Simulation summary

* tetragonal ScNbO₄ [No. 115]: PET-OMAD-S (machine-learned potential) (remark: without LO-TO splitting) highest-frequency Γ mode without LO–TO splitting 637 cm^-1